{"compound": "La6Co2Pd", "system": "(11-20) thin film, ~14 Å thick ({10-10} of the parent hexagonal lattice)", "method": "DFT (r2SCAN)", "density of states within about 0.2 eV of the Fermi energy [states/eV per atom]": 1.085}
{"compound": "Sc5In4Ga", "space_group": "No. 123", "method": "DFT (r2SCAN)", "density of states within about 0.4 eV of the Fermi energy [states/eV per atom]": 0.781}
{"compound": "ScPt2Sn", "space_group": "No. 194", "system": "neutral native Sc interstitial (Sc(i)), 32 atoms per supercell, pure elements as reference", "method": "DFT-PBEsol", "remark": "doubtful", "formation enthalpy [eV]": -0.4}
{"compound": "Ta5GaSi2", "space_group": "I4/mcm", "system": "neutral Si-on-Ga antisite, 32-atom cell", "method": "DFT (r2SCAN)", "density of states within about 0.4 eV of the Fermi energy [states/eV per atom]": 0.272}
{"compound": "CaPt2GaSi", "space_group": "No. 129", "system": "(100) slab, 6.2 Å thick", "method": "rev-vdW-DF2", "calculated band gap [eV]": 0.0}
{"compound": "Ga2Te5", "space_group": "No. 12", "method": "rev-vdW-DF2", "bulk modulus [GPa]": 22}
{"compound": "Ba2SeH2", "space_group": "P-3m1", "system": "neutral H interstitial, 30-atom cell, from the pure elements", "method": "PET-OMat-S (machine-learned potential)", "formation enthalpy [eV]": 0.6}
{"compound": "Sr2As", "space_group": "No. 139", "system": "neutral native As interstitial (As(i)), 30-site supercell", "method": "MS1", "calculated HOMO-LUMO gap [eV]": 0.000}